Simulation summary

Formula, Space group, Case, Functional, Remark, Result
niobium disilicide, P6₂22, "freestanding NW (wire axis ∥ [10-10], D = 0.82 nm), 30 atoms per repeat, as Nb10Si20, 300 K, current along the wire", DFT (r2SCAN), "not checked against measurements; magnetic here, unlike the bulk, perhaps spuriously; its moments gain little, and may vanish with more k-points", ballistic quantum conductance at ΔEF = -0.2 eV 3.39 G₀; ballistic quantum conductance at ΔEF = -0.1 eV 3.22 G₀; ballistic quantum conductance at ΔEF = +0.1 eV 3.46 G₀; ballistic quantum conductance at ΔEF = +0.2 eV 2.26 G₀
cobalt metal, P6₃/mmc, "freestanding NW (wire axis ∥ [2-1-10], D = 1.52 nm), 43 atoms per repeat, 300 K, current along the wire", RPBE on rescaled PBEsol geometries, not checked against measurements; a lower magnetic state may have been missed, ballistic Landauer conductance 28.4 G₀; area-specific ballistic conductance G_bal/A 1.16 ×10¹⁵ S/m²; (G_bal/A)/(G_bal/A)_bulk 1.09; ratio of electrical conductivity to that of the bulk for a common constant relaxation time 1.07; relative contribution of the majority spin channel to the total ballistic conductance 46 %
NiSi, Pnma, "free-standing 1.51 nm diameter [001] nanowire, 84 atoms per repeat, as Ni42Si42, 300 K, current along the wire", RPBE on rescaled r²SCAN geometries, not checked against measurements; partly reconstructed from the ideal cut, ballistic Landauer conductance 5.23 G₀; area-specific ballistic conductance G_bal/A 0.219 ×10¹⁵ S/m²; (G_bal/A)/(G_bal/A)_bulk 0.447; ratio of electrical conductivity to that of the bulk for a common constant relaxation time 0.114
titanium disilicide, Cmcm, "freestanding NW (wire axis ∥ [100], D = 0.78 nm), 12 atoms per repeat, as Ti4Si8, 300 K, current along the wire", DFT (r2SCAN), "not checked against measurements; magnetic here, unlike the bulk, perhaps spuriously", ballistic Landauer conductance 2.70 G₀; area-specific ballistic conductance G_bal/A 0.433 ×10¹⁵ S/m²; (G_bal/A)/(G_bal/A)_bulk 1.20; ratio of electrical conductivity to that of the bulk for a common constant relaxation time 0.922; relative contribution of the majority spin channel to the total ballistic conductance 42 %